crystal & space group & case & method & remark & substitutional energy [eV] \\
\hline
MoPt2-type Pt$_{2}$W & - & Ag atom occupying a W lattice site, 1/9 substitution & r2SCAN meta-GGA & doubtful & 1.70 \\
Pt$_{2}$RbS$_{3}$ & No. 166 & Ag atom occupying a Pt lattice site (6-fold site), 1/8 substitution & MS1 & doubtful: it includes the strain energy of another functional's geometry & 2.34 \\